Q: What does PBEsol give for the (010) surface of Li3Tl2Br5 [C2/m] (8.3 Å film)?
A: The CBM depth below vacuum is 2.66 eV.

Q: What does HSE06 give for the (010) surface of Cs2TeO2F4 [C2/m] (6.3 Å film)?
A: The CBM depth below vacuum is 1.60 eV.

Task: estimate the HSE06 result for the (110) surface of BaCoTaO5 [C2/c] (10.6 Å film).
Answer: CBM depth below vacuum 2.74 eV

Q: What does HISS+SOC give for a 2D sheet of Ga₂TeS [P6₃mc] (2L) (remark: doubtful)?
A: The CBM depth below vacuum is 3.46 eV.

Q: What does PBEsol+D3(BJ) give for the (11-20) surface of SrBeAsH [P3m1] (4.0 Å film)?
A: The CBM depth below vacuum is 2.59 eV.

Task: estimate the N12-SX result for the (010) surface of Mg2ZnO3 [Cmmm] (19.1 Å film).
Answer: CBM depth below vacuum 1.84 eV

Task: estimate the PBEsol result for a thin film exposing the (010) face of Ga₃Al₂NP₄ (thickness ≈ 8 Å, indices referred to the ordered cell, Sb substituted for the outermost P).
Answer: CBM depth below vacuum 3.89 eV

Task: estimate the PBEsol+D3 result for a 2D sheet of InGaTe₂ [P3m1] (1 monolayer) (remark: doubtful).
Answer: CBM depth below vacuum 3.77 eV

Task: estimate the LDA result for a (112̄0)-oriented surface of MgCuAs [P3m1] (t_film = 8.2 Å).
Answer: CBM depth below vacuum 4.06 eV

Task: estimate the r²SCAN result for the (11-20) surface of LaNiO6I [P312] (5.2 Å film).
Answer: CBM depth below vacuum 5.67 eV

Task: estimate the HISS result for a 2D sheet of Mo₅S₆Se₄ [Cm] (2L).
Answer: CBM depth below vacuum 4.24 eV

Q: What does PBEsol give for a (100)-oriented surface of Cd₅SSe₄ [I4̄] (t_film = 9.5 Å)?
A: The CBM depth below vacuum is 4.66 eV.

Task: estimate the MS-PBEl result for a (110)-oriented surface of InGaSb₂ [I4̄2d] (t_film = 6.7 Å).
Answer: CBM depth below vacuum 4.36 eV

Task: estimate the HISS result for a thin film exposing the (110) face of Ga₂PAs (ca. 10 Å thick, outermost arsenic exchanged for nitrogen) (remark: doubtful: the cells may differ in a second way, such as a distortion that only some of them made, so their differences needn't come from the stated change).
Answer: CBM depth below vacuum 4.05 eV

Q: What does r2SCAN-L give for a 2D sheet of MgSnSi₂O₆ [R3] (3L) (remark: doubtful)?
A: The CBM depth below vacuum is 0.71 eV.

Q: What does PBEsol give for a neutral Cl vacancy defect in a sheet of Ag₂HfCl₆ (36-atom supercell)?
A: The CBM depth below vacuum is 4.78 eV.